Simulation summary

r2SCAN+rVV10 with HSE06 band edges run on Na2CaP2S6·8H2O (C2/c), H vacancy, site 8f at 0.14 0.5 0.8, in equilibrium with the phases into which the crystal would decompose finished: E_form (EF at midgap) = 1.54 eV